DFT results

formula & symmetry & functional & v$_{t}$ (polycrystal) [km/s] & elastic-constant Debye temperature T$_{D}$ [K] \\
\hline
SnNi$_{4}$SiO$_{8}$ & No. 216 & rigid-ion Morse (force field) & 3.244 & 494.2 \\